{"compound": "β-Ta2N", "system": "neutral H at an interstitial site (H_i), 27-atom cell, N-rich", "method": "DFT-r2SCAN", "defect formation energy [eV]": 0.31}